Calculated properties

[G0W0@ωB97X-D3(BJ)//ωB97X-D3(BJ)] gaseous Hdmpd, name: 2,4-dimethyl-1,3-pentadiene: binding energy of occupied level 1 (counted from the highest, with levels of like energy grouped) = 8.6 eV, binding energy of occupied level 2 (counted from the highest, with levels of like energy grouped) = 10.1 eV, binding energy of occupied level 3 (counted from the highest, with levels of like energy grouped) = 11.7 eV, binding energy of occupied level 4 (counted from the highest, with levels of like energy grouped) = 12.5 eV, binding energy of occupied level 5 (counted from the highest, with levels of like energy grouped) = 13.1 eV, binding energy of occupied level 6 (counted from the highest, with levels of like energy grouped) = 13.7 eV
[r²SCAN+rVV10] a shorted capacitor of polar (Pca21) Hf0.5Zr0.5O2 (001) between Ti-ended TiN(111) electrodes, 8 cation planes thick, ordered alloy, rock-salt TiN strained to fit the film, single domain, polarization counted from cubic fluorite, with Ge in place of all the outermost cations at its top interface, polarized toward the top interface, planes counted from the interface that the polarization points away from (remark: not checked against measurements; an interface reacted): mean cation Bader charge in cation plane 1 = 2.23 e, mean cation Bader charge in cation plane 2 = 2.66 e, mean cation Bader charge in cation plane 3 = 2.67 e, mean cation Bader charge in cation plane 4 = 2.67 e, mean cation Bader charge in cation plane 5 = 2.67 e, mean cation Bader charge in cation plane 6 = 2.67 e
[ωB97M-V//ωB97X-D3(BJ)] gas-phase reaction NiCl2 + CH3CH(CH3)OH → Ni(CH3CH(CH3)O)Cl + HCl (remark: this method missed its lab check on transition metals' reaction enthalpies): reaction enthalpy at 298 K = 53.0 kJ/mol, Gibbs energy of reaction at 100 °C and 1 bar = 53.0 kJ/mol, Gibbs energy of reaction at 200 °C and 1 bar = 53.3 kJ/mol, Gibbs energy of reaction at 300 °C and 1 bar = 53.6 kJ/mol, Gibbs energy of reaction at 400 °C and 1 bar = 53.9 kJ/mol
[PBEsol on rescaled r²SCAN geometries] intermetallic Al3Hf in I4/mmm, free-standing wire, 1.49 nm across and running along [100],, D022 structure, 40 atoms per repeat, as Al30Hf10, 300 K, current along the wire (remark: not checked against measurements; partly reconstructed from the ideal cut; functionals differ widely on its moments): ballistic conductance = 5.76 G₀, ballistic conductance per cross-sectional area = 0.258 ×10¹⁵ S/m², ratio to the bulk's ballistic conductance per area = 0.495, ratio to the bulk's conductivity (at the same constant relaxation time) = 0.152, share of the ballistic conductance in the better-conducting spin channel = 51 %
[rev-vdW-DF2] bare rutile GeO2(110), ordered monolayer of the phosphonic acid C4H11O3P (R-PO(OH)2 → RPO3H* + H*, R = butyl, H* on a surface anion), 4.2 molecules per nm², 3 per cell (remark: this kind of calculation missed its lab check; sensitive to the slab's thickness; not every molecule is bonded to the surface; protons moved, so the layer isn't quite the equation's product): monolayer thickness (from the uncoated surface's top atom to the molecules', not counting H) = 5.7 Å
[RPBE//r²SCAN+rVV10] bare 4H-SiC(11-20) surface, etch step CH2F2(g) → CH2 (on 1 Si) + 2 F (each on 1 Si) (CH2F2 breaking its C-F bond), 1.07 nm² cell (remark: not checked against measurements; a lower path may exist; a spin crossing wasn't calculated; its electronic state is in doubt): activation barrier (from the adsorbed state) = 0.43 eV, transition-state energy (relative to the separated reactants) = 0.47 eV, reverse barrier = 2.77 eV, overall barrier (largest rise from any state to a later one) = 0.47 eV
[r²SCAN+rVV10] β-Si3N4(0001) with 6.0 NH2/nm² and 6.0 NH/nm², band of the C-C stretch of CH3 bonded to C (mixed with the N-C stretch of CH2 bonded to C and N; Si-N stretch of NH bonded to Hf and Si; the lower in wavenumber of 2 such; 2 modes per cell) at the reacting site after the step N-H* + Hf(NEtMe)4 → N-Hf(NEtMe)3* + HNEtMe, 1.5 nm² cell (remark: such values missed their lab check in r2SCAN+rVV10; the product may have lower forms): harmonic wavenumber of the band's lowest mode = 879 cm-1, harmonic wavenumber of the band's highest mode = 901 cm-1
[HISS] O-site Cl dopant in amorphous InGaZnO (In/Ga/Zn = 2/1/2) (remark: a learned potential made the glass; not checked against measurements; a lower hop is often missed; one hop doesn't show how mobile it is; the sites that gave a value needn't be typical): standard deviation over sites of the lowest single-hop barrier (charge +1, Cl moves to another place) = 0.67 eV
[HSE06//r²SCAN+rVV10] α-cristobalite SiO2(101), reconstructed and bearing NH2, with 1.2 HF nm⁻² adsorbed, 1.63 nm² cell (remark: the surface is metastable, as it has a lower form): highest occupied level of the slab's upper half (relative to vacuum) = -6.68 eV, lowest unoccupied level of the slab's upper half (relative to vacuum) = -0.68 eV
[optB88-vdW on rev-vdW-DF2 geometries] clean Nb(110), ordered monolayer of the phosphonic acid C6H7O3P (R-PO(OH)2 → RPO3H* + ½ H2, R = phenyl), 4.34 molecules per nm², 2 per cell (remark: not checked against measurements): reaction energy per molecule (from the uncoated surface and the gas, negative if favourable) = -3.62 eV
[RPBE on r²SCAN geometries] tantalum hemicarbide in P-3m1, vacancy-mediated migration of germanium, on Ta's site, paired with a vacancy of Ta (remark: the same calculation in r2SCAN missed its lab check): activation energy of diffusion at a fixed vacancy concentration = 2.78 eV
[binary-encounter-Bethe (BEB) theory on G0W0 levels//ωB97X-D3(BJ)] gaseous AsS2, name: arsenic disulfide (remark: not checked against measurements): electron energy at the peak of the ionization cross section = 57 eV
[RPBE//rev-vdW-DF2] HCOOH* + Cl* → HCOO* + HCl* on Ru(0001) predosed to 5.9 Cl per nm², 1.02 nm² cell (remark: the saddle is mainly another motion than the bond's breaking): activation barrier from the separately adsorbed reactants = 1.01 eV, reverse activation barrier from the separately adsorbed products = 0.58 eV, energy of the transition state less that on the clean surface, both relative to the gas = 0.69 eV
[transition-state theory with Eckart tunneling on PW6B95-D3(BJ)//ωB97X-D3(BJ)] ligand-exchange pathway from SiH2ICH2CH3 + Zn(C2H5)2 to SiH2(CH2CH3)2 + Zn(C2H5)I in the gas phase (remark: not checked against measurements): log10 of the rate constant in cm³ molecule⁻¹ s⁻¹ (100 °C, high-pressure limit) = -26.4, log10 of the rate constant in cm³ molecule⁻¹ s⁻¹ (200 °C, high-pressure limit) = -24.2, log10 of the rate constant in cm³ molecule⁻¹ s⁻¹ (300 °C, high-pressure limit) = -22.8, log10 of the rate constant in cm³ molecule⁻¹ s⁻¹ (400 °C, high-pressure limit) = -21.8
[PBE0-D3(BJ)//ωB97X-D3(BJ)] encounter complex in the gas-phase protolytic reaction of W(OH)3Cl2 with H2O yielding W(OH)4Cl and HCl, doublet (remark: not checked against measurements; strong spin-orbit coupling is left out): enthalpy at 298 K relative to the separated reactants = -56.9 kJ/mol
[r²SCAN on r²SCAN+rVV10 geometries] clean TiN(100) surface, F atom (in F4W; bonded to W, and to Ti of the surface; one of 4 alike) of the adsorbed product of the step WF5* → WF4* + F* (earlier: WF6 dissociates at its bond to F), coverage 0.86 per nm² (remark: the product may have lower forms): Bader charge of F (ground state) = -0.73 e, Bader charge of F (with the core hole, counting its charge) = -0.03 e, adsorbate's gain of Bader electrons with the core hole (which overstates the charge transfer) = 0.65, range of the initial-state F 1s shifts over the like atoms (highest less lowest) = 0.38 eV
[PBEsol] (Sc, W):Hf0.5Zr0.5O2, antipolar orthorhombic Pbca, Sc/(all cations) = 6.25%, W/(all cations) = 3.12%, stress-free, one quasi-random Zr15Hf14Sc2WO64 cell (remark: not checked against measurements): energy relative to the polar Pca21 phase = -11.5 meV per formula unit
[PBEsol ΔSCF on r²SCAN+rVV10 geometries] clean Cu(111), O atom (bonded to C; one of 6 alike) of intact adsorbed dicobalt hexacarbonyl tert-butylacetylene, coverage 0.67 per nm² (remark: not checked against measurements; partly dissociated, with a bond stretched by over 18%): core-level O 1s binding-energy shift (relative to O bonded to C in gaseous CCTBA, after adding the adsorbate-free surface's work function) = -2.94 eV
[optB88-vdW//rev-vdW-DF2] reaction Hf(cyclo[CCHCHCHCH])Cl* → HfCl* + cyclo[CCHCHCHCH]* on Hf/N-terminated HfN(100) (remark: this method puts whole depositions too far uphill): reaction energy (each species adsorbed separately) = 1.75 eV
[ωB97M-V//r²SCAN+rVV10] HfF4(100), ligand transfer F* + Ga(CH3)3 → CH3* + GaF(CH3)2, which hands CH3 to a top Hf atom (originally bonded to 6 F), 1.52 nm² cell (remark: r2SCAN+rVV10 missed its lab check on barriers; a lower path may exist): activation barrier (from the adsorbed state) = 0.10 eV, transition-state energy (relative to the separated reactants) = -0.92 eV, reverse barrier (from the adsorbed products) = 0.21 eV
[rev-vdW-DF2 with HSE06 band edges] rhombohedral Bi2Te3 in R-3m, Ir on Bi's site, with the pure elements as reservoirs (remark: not checked against measurements): formation energy with Fermi level in mid gap = 1.07 eV, most stable charge with Fermi level in mid gap = 0.00 e
[TASK on r²SCAN geometries] InGaZnO4 (R3m) containing 1.4×10²¹ cm⁻³ of I_O defects (2.78% of O sites), crystal with Ga and Zn in separate layers, periodic array of neutral dopants, site beside 1 Ga and 3 Zn, at the undoped r2SCAN lattice, no spin-orbit coupling (remark: not checked against measurements): Fermi level above the conduction band edge (undoped host with as many electrons in jellium) = 1.262 eV
[r²SCAN+rVV10] amorphous-phase InGaZnO4, reaction Ga-O + HCl → Ga-Cl + H-O of one molecule with one Ga-O bond, at one 1.84 Å bond picked as typical, with the attacked Ga bonded to 4 O, and the leaving O to 2 Ga and 1 Zn at angles of 115° and 122° to the bond (remark: this method missed its lab check on reaction energies; a learned potential made the glass; other bonds change too; the search is unsure in glasses with a metal; the molecule falls apart with no barrier; the attacked bond doesn't fully break; includes a lasting rearrangement of the glass): reaction energy (from the free gas and the empty glass, negative if favourable) = 0.99 eV
[RPBE ΔSCF on r²SCAN+rVV10 geometries] bare RuAl(110), surface Ru atom (bonded to 6 Al and 4 Ru, and to C of the adsorbate; 0.1 Å above the adsorbate-free surface's top heavy atom; one of 4 alike) beside intact adsorbed MgCp2, coverage 1.00 per nm² (remark: its lab check passed, but had no case like this; partly dissociated, with a bond stretched by over 18%; at best metastable, as a reacted form is lower): core-level Ru 3d5/2 binding-energy shift (relative to the substrate's own line) = -0.04 eV
[RPBE//rev-vdW-DF2] CuCl(ads) → Cu(ads) + Cl(ads) on Al-terminated θ-CuAl2(001) with 6.2 co-adsorbed C2H5 per nm² present beforehand, 1.46 nm² cell (remark: the layer has a lower arrangement that the search missed; the surface itself rearranges; any barrier to entering the layer is left out): energy of the transition state relative to the gas-phase reactant = -0.74 eV
[LAK ΔSCF on r²SCAN geometries] gallium zinc oxide (amorphous, 2 Ga per 1 Zn), Ga atom (neighbours O at 1.83, 1.85 and 1.95 Å; H at 1.52 Å; nearest metal Ga at 2.72 Å; 1.52 Å from the defect) at an O vacancy holding two H (charge 0; as two H on metals; the missing O was bonded to 3 Ga; nearest metals Ga at 1.8 Å, Ga at 2.1 Å, Ga at 2.2 Å, Zn at 3.4 Å and Ga at 3.5 Å) (remark: not checked against measurements; a learned potential made the glass): core-level Ga 2p binding-energy shift (relative to its element's mean in the defect-free film) = -0.44 eV
[PBEsol] (Zn, W):ZrO2, antipolar orthorhombic Pbca, Zn/(all cations) = 3.12%, W/(all cations) = 3.12%, stress-free, one quasi-random Zr30ZnWO64 cell (remark: not checked against measurements): energy relative to the polar Pca21 phase = -10.5 meV per formula unit
[optB88-vdW//rev-vdW-DF2] an adlayer of Cp on Al-terminated Ni2Al3(10-11), 1.93 nm² cell (remark: not checked against measurements): mean formation energy per adsorbate (3.6 per nm², against CH4(g) and H2(g)) = 4.87 eV, mean formation energy per adsorbate (4.1 per nm², against CH4(g) and H2(g)) = 5.07 eV, mean formation energy per adsorbate (5.2 per nm², against CH4(g) and H2(g)) = 5.47 eV
[HSE06] cubic diamond (carbon), point defect Pd(C), charge +1, spin 1/2, about C3v symmetry, nucleus: C with 4 C at 1.54 to 1.57 Å, 2.55 Å from the atom with the most spin, mean of 6 alike: isotropic ¹³C hyperfine coupling a = 6.28 MHz, axial ¹³C hyperfine coupling b (A∥ = a + 2b) = 1.32 MHz, net spin on the atom (in its Voronoi cell) = 0.009 electrons, net s spin on the atom (in its PAW sphere) = 0.001 electrons, net p spin on the atom (in its PAW sphere) = 0.006 electrons
[harmonic transition-state theory on r²SCAN+rVV10//rev-vdW-DF2] reaction Co(EtCp)2* → Co(EtCp)* + (EtCp)* on Co/Si-terminated CoSi2(110) (remark: the same calculation in rev-vdW-DF2 missed its lab check on barriers; DFT didn't follow the whole path): log10 of the forward rate constant in s⁻¹ (200 °C) = -2.8, log10 of the forward rate constant in s⁻¹ (300 °C) = -0.1, log10 of the forward rate constant in s⁻¹ (400 °C) = 1.9, log10 of the backward rate constant in s⁻¹ (300 °C, per site at unit coverages) = -16.6, log10 of the reaction probability per collision from the gas (300 °C) = -4.7
[HSE06] single Si vacancy in the near-interface region of HfO2 on (001)-oriented Si, 4.6 Å into the Si from interface 2, the lower (001) face of Si against HfO2, at a site bonded to 4 Si, Fermi level at the VBM of Si, against Si (remark: one site in one model; a nearby site is lower; a lower state of another sort isn't counted; the defect moves or rebonds away from this site; not converged with the cell's size; not checked against measurements): formation energy (charge -1) = 4.35 eV
[HSE06] zinc-blende ZnS in F-43m, point defect W(i), with the pure elements as reservoirs (remark: a lower state may be missing; a hybrid suits this metal reservoir poorly; not checked against measurements): formation energy with Fermi level in mid gap = 5.72 eV, most stable charge with Fermi level in mid gap = 2 e, formation energy with Fermi level at valence band top (charge +3) = 1.29 eV, formation energy with Fermi level at valence band top (charge +2) = 2.34 eV, formation energy with Fermi level at valence band top (charge +1) = 4.24 eV, formation energy with Fermi level at valence band top (charge 0) = 6.97 eV